PBEsol+DMFT run on Cr2Co2NiPt3 in Fmmm finished: largest screened d-shell local moment in the paramagnetic phase = 2.670 μ_B, largest instantaneous d-shell magnetic moment = 3.192 μ_B
PBEsol+DMFT run on tetragonal Ta4CoP in I422, #97, neutral Co-on-P antisite (CoP), simulation box of 24 atoms finished: largest screened d-shell local moment in the paramagnetic phase = 0.110 μ_B, largest instantaneous d-shell magnetic moment = 1.461 μ_B
PBEsol+DMFT run on Ir5CoAl4, (110) surface slab, ca. 8 Å thick finished: largest screened d-shell local moment in the paramagnetic phase = 1.685 μ_B, largest instantaneous d-shell magnetic moment = 1.938 μ_B
PBEsol+DMFT run on hexagonal Hf2NiAsP in P6_3/mmc, #194, Ag atom occupying a Ni lattice site (AgNi), substitution level 1/6 finished: largest screened d-shell local moment in the paramagnetic phase = 0.028 μ_B, largest instantaneous d-shell magnetic moment = 0.968 μ_B
PBEsol+DMFT run on tetragonal Nb2FeB2 in P4/mbm, #127 finished: largest screened d-shell local moment in the paramagnetic phase = 1.478 μ_B, largest instantaneous d-shell magnetic moment = 2.121 μ_B
PBEsol+DMFT run on rhombohedral Ta2CrRu3 in R-3m, #166 finished: largest screened d-shell local moment in the paramagnetic phase = 0.284 μ_B, largest instantaneous d-shell magnetic moment = 2.012 μ_B, effective mass enhancement = 1.145
PBEsol+DMFT run on Ni5GaSe2 in I4/mmm finished: largest screened d-shell local moment in the paramagnetic phase = 0.091 μ_B, largest instantaneous d-shell magnetic moment = 1.026 μ_B, effective mass enhancement = 1.403
PBEsol+DMFT run on tetragonal RuCo2Cu in I-4m2, #119 finished: largest screened d-shell local moment in the paramagnetic phase = 0.880 μ_B, largest instantaneous d-shell magnetic moment = 1.675 μ_B, effective mass enhancement = 2.051
PBEsol+DMFT run on trigonal BV2 in P-3m1, #164 finished: largest screened d-shell local moment in the paramagnetic phase = 0.141 μ_B, largest instantaneous d-shell magnetic moment = 1.775 μ_B, effective mass enhancement = 1.202
PBEsol+DMFT run on MgTaRu2 in Fm-3m, (110) surface, 4.4 Å film finished: largest screened d-shell local moment in the paramagnetic phase = 0.199 μ_B, largest instantaneous d-shell magnetic moment = 1.473 μ_B, effective mass enhancement = 1.227
PBEsol+DMFT run on monoclinic Co4PtNi2 in Cm, #8 finished: largest screened d-shell local moment in the paramagnetic phase = 1.304 μ_B, largest instantaneous d-shell magnetic moment = 1.789 μ_B, effective mass enhancement = 2.876
PBEsol+DMFT run on triclinic NbSe2Cl2 in P-1, #2 finished: largest screened d-shell local moment in the paramagnetic phase = 0.048 μ_B, largest instantaneous d-shell magnetic moment = 1.580 μ_B
PBEsol+DMFT run on B11 TiAu in P4/nmm, #129, Pt atom occupying a Ti lattice site (PtTi), substitution level 1/16 finished: largest screened d-shell local moment in the paramagnetic phase = 0.179 μ_B, largest instantaneous d-shell magnetic moment = 1.668 μ_B
PBEsol+DMFT run on orthorhombic CuMnSnSe4 in Imma, #74, neutral missing Cu atom (VCu), simulation box of 28 atoms finished: largest screened d-shell local moment in the paramagnetic phase = 3.535 μ_B, largest instantaneous d-shell magnetic moment = 3.719 μ_B
PBEsol+DMFT run on (110)-oriented orthorhombic MgCoAs surface in Pnma, #62, 6.7 Å slab finished: largest screened d-shell local moment in the paramagnetic phase = 0.871 μ_B, largest instantaneous d-shell magnetic moment = 1.474 μ_B, effective mass enhancement = 1.970
PBEsol+DMFT run on (11-20)-oriented hexagonal BaPdAs surface in P-6m2, #187, 10.8 Å slab finished: largest screened d-shell local moment in the paramagnetic phase = 0.031 μ_B, largest instantaneous d-shell magnetic moment = 0.665 μ_B, effective mass enhancement = 1.007